Computed values

Compound & Symmetry & Functional & Result \\
\hline
Pt$_{3}$As$_{2}$ & Ibam & HSE06 & calculated bandgap 0.00 eV \\
C$_{3}$H$_{6}$IN$_{3}$S$_{2}$ & C2/c & HSE06 & calculated bandgap 3.44 eV \\
LaVN$_{3}$ & P1 & r2SCAN+SOC & valence-band spin-splitting energy 9 meV; spin splitting Δ$_{CB}$ 17 meV \\
ScNi$_{2}$B$_{2}$ & I4/mmm & r2SCAN & CIELAB lightness L* 81; CIELAB a* (+ red, − green) 2; CIE b* 7; CIE 1976 a,b chroma 7 \\